{"compound": "Cr (110)/fluorite-structured ThO2 (111)", "method": "r2SCAN+rVV10 with HSE06 band edges", "electron barrier [eV]": 1.74}